Simulation summary

beta-InSe [P63/mmc], Rh substituting for Se, 1 in 16 by rVV10 (remark: doubtful) → substitution energy E_sub 2.54 eV
Hf₃Ni₄Si₄ [Immm, #71], yttrium-for-hafnium substitution (6-fold site), site fraction 1/9 by r²SCAN+rVV10 → substitution energy E_sub 0.02 eV
AlInN₄Sc₂ [Cmmm, #65], hafnium-for-scandium substitution, site fraction 1/8 by PET-OMat-S (machine-learned potential) → substitution energy E_sub -0.07 eV
CHfN₂Ti₂ [P3̄m1, #164], sulfur-for-nitrogen substitution (site 3 of 3), site fraction 1/16 by r2SCAN (remark: doubtful) → substitution energy E_sub 3.20 eV
Co2TiO4 [Imma], Zr substituting for Ti, 1 in 4 by BLYP (remark: not the ground state; doubtful: it includes the strain energy of another functional's geometry) → substitution energy E_sub -0.48 eV
rock-salt scandium monoselenide [Fm3̄m, #225], tellurium-for-selenium substitution, site fraction 1/16 by optB88-vdW (remark: doubtful: it includes the strain energy of another functional's geometry) → substitution energy E_sub 1.31 eV
AgBaPdSb₂ [Cmme, #67], bismuth-for-antimony substitution (4-fold site), site fraction 1/12 by mBEEF (remark: doubtful: it includes the strain energy of another functional's geometry) → substitution energy E_sub 0.40 eV
CoGe₄La₂Pt₃ [C222, #21], palladium-for-platinum substitution (4-fold site), site fraction 1/9 by PET-OMat-S (machine-learned potential) → substitution energy E_sub 0.29 eV
AlAuMoTi [Pmmm, #47], hafnium-for-titanium substitution, site fraction 1/8 by HSE06 → substitution energy E_sub 0.32 eV
MoSSe₃W [Pmm2, #25], chlorine-for-sulfur substitution, site fraction 1/8 by HSE06+D3(BJ) → substitution energy E_sub 1.51 eV
Cs₅CuO₂Te [P4/mmm, #123], zinc-for-copper substitution, site fraction 1/4 by HSE06 (remark: doubtful: it includes the strain energy of another functional's geometry) → substitution energy E_sub 0.29 eV
AlInSb₂ [R3m, #160], lead-for-aluminum substitution, site fraction 1/7 by LDA (remark: doubtful: it includes the strain energy of another functional's geometry) → substitution energy E_sub 1.05 eV
magnesium orthosilicate (Mg₂SiO₄) [P3̄m1, #164], gallium-for-silicon substitution, site fraction 1/6 by SevenNet-l3i5 (machine-learned potential) → substitution energy E_sub 4.62 eV
aluminium sulphide (Al₂S₃) [R3̄, #148], silicon-for-aluminum substitution (site 2 of 3), site fraction 1/16 by PBEsol → substitution energy E_sub 2.42 eV
ScAu [Pm-3m], Cd substituting for Sc, 1 in 16 by HSE06 → substitution energy E_sub 0.84 eV
MnNi₃ [P6₃/mmc, #194], cobalt-for-manganese substitution, site fraction 1/6 by PBEsol → substitution energy E_sub 0.15 eV
HgO₄Zn₃ [Pmn2₁, #31], aluminum-for-mercury substitution, site fraction 1/4 by r²SCAN+D4 (remark: doubtful: it includes the strain energy of another functional's geometry) → substitution energy E_sub -6.25 eV
AlSc₂Si₂ [C2/m, #12], gallium-for-silicon substitution, site fraction 1/12 by PET-MAD-S 1.6 (machine-learned potential) → substitution energy E_sub 0.31 eV
Al₄C₅Zr₂ [R3̄m, #166], arsenic-for-aluminum substitution (site 2 of 2), site fraction 1/12 by LDA (remark: doubtful: it includes the strain energy of another functional's geometry) → substitution energy E_sub 2.04 eV
Ti2Pd3 [C2/m], Cd substituting for Ti, 1 in 12 by SevenNet-l3i5 (machine-learned potential) → substitution energy E_sub 0.68 eV
Ga₃Ni₄SnSr₂ [C222, #21], iron-for-nickel substitution (site 2 of 3), site fraction 1/12 by PET-OMat-S (machine-learned potential) → substitution energy E_sub 0.86 eV
Ge₃Rh₄Si [Pm, #6], aluminum-for-germanium substitution (site 3 of 3), site fraction 1/12 by HSE06 → substitution energy E_sub -0.42 eV
CGaTa₂ MAX phase, nickel-for-gallium substitution, site fraction 1/8 by r²SCAN+rVV10 (remark: doubtful) → substitution energy E_sub 0.97 eV
copper germanium telluride (Cu₂GeTe₃) [Cm, #8], platinum-for-copper substitution, site fraction 1/10 by SevenNet-0 (machine-learned potential) → substitution energy E_sub -0.40 eV
HfSe₈Sn₃ [P1̄, #2], antimony-for-selenium substitution (site 1 of 4), site fraction 1/16 by HSE06+D3(BJ) (remark: doubtful: it includes the strain energy of another functional's geometry) → substitution energy E_sub 2.29 eV
C₂HfN₃Ti₄ [R3m, #160], phosphorus-for-carbon substitution (next to 6 Ti), site fraction 1/8 by SevenNet-l3i5 (machine-learned potential) → substitution energy E_sub 0.84 eV
Pd12AgSn3 [P4/mmm], Bi substituting for Sn (site 1 of 2), 1 in 6 by HSE06 → substitution energy E_sub 0.82 eV
BaCu₃Ni₂ [Cmcm, #63], manganese-for-nickel substitution, site fraction 1/8 by vdW-DF-cx (remark: doubtful: it includes the strain energy of another functional's geometry) → substitution energy E_sub 0.55 eV
Ag4Sn2Se5 [C2/m], Sb substituting for Sn, 1 in 6 by r2SCAN → substitution energy E_sub 0.42 eV
alpha-zinc orthovanadate, phosphorus-for-zinc substitution (site 1 of 2), site fraction 1/6 by HSE06 (remark: doubtful: it includes the strain energy of another functional's geometry) → substitution energy E_sub 1.72 eV
CuGaHg₂Se₄ [I4̄2m, #121], sodium-for-mercury substitution, site fraction 1/8 by r²SCAN+SOC (remark: doubtful: it includes the strain energy of another functional's geometry) → substitution energy E_sub -1.08 eV
orthorhombic silicon diselenide, copper-for-silicon substitution, site fraction 1/12 by vdW-DF2 (remark: doubtful: it includes the strain energy of another functional's geometry) → substitution energy E_sub 2.44 eV